Computed values

Task: estimate the r2SCAN result for Pd₄Al₃Ge (R3, no. 146).
Answer: V/N 14.6 Å^3/atom